Calculated properties

r²SCAN run on Cl at the [11̄00](112̄2) STGB in hcp Ru (tilt axis [11̄00], boundary plane (112̄2)), most favorable interstitial site, 1 solute per 0.95 nm² of boundary (remark: this method missed its lab check) finished: ΔE_seg (bulk Ru substitutional reference, negative = exothermic segregation) = 0.68 eV